MnGeO3 (R3c), at 7.5 GPa; mBJ (remark: not the ground state); net spin moment 1.0 μ_B/atom